First-principles data

At the r²SCAN+rVV10 level, an unsupported 5-cation-layer ZrO₂ (101) slab cleaved from the tetragonal P42/nmc phase (indexed on a 3.6 × 3.6 × 5.2 Å cell, with 1 × (O replaced by 2 Cl) on each face per 45 Å² cell) (remark: not checked against measurements) shows a bond length averaged over cation layer 1 as counted from each of the two surfaces of 2.177 Å, a bond length averaged over cation layer 2 as counted from each of the two surfaces of 2.157 Å and a bond length averaged over cation layer 3 as counted from each of the two surfaces of 2.159 Å. According to r²SCAN+rVV10, a free-standing (-111) film of 5 cation layers cut from monoclinic (P21/c) HfO2 (bare) (remark: not checked against measurements) has a bond length averaged over cation layer 1 as counted from each of the two surfaces of 2.106 Å, a bond length averaged over cation layer 2 as counted from each of the two surfaces of 2.125 Å and a bond length averaged over cation layer 3 as counted from each of the two surfaces of 2.124 Å. According to r²SCAN+rVV10, a freestanding (101)-oriented Hf₀.₅Zr₀.₅O₂ thin film 8 cation layers thick, cut from the ferroelectric orthorhombic Pca2_1 phase (polar axis c, Hf and Zr in alternate planes, at -3% biaxial strain, with 1 × (OH⁻ added on the positive face and H⁺ added on the negative face) per 35 Å² cell) (remark: not checked against measurements) has a mean cation–anion bond length in cation layer 1 (numbered from the positively polarized face) of 2.060 Å, a mean cation–anion bond length in cation layer 2 (numbered from the positively polarized face) of 2.149 Å, a mean cation–anion bond length in cation layer 3 (numbered from the positively polarized face) of 2.130 Å, a mean cation–anion bond length in cation layer 4 (numbered from the positively polarized face) of 2.119 Å, a mean cation–anion bond length in cation layer 5 (numbered from the positively polarized face) of 2.118 Å and a mean cation–anion bond length in cation layer 6 (numbered from the positively polarized face) of 2.118 Å.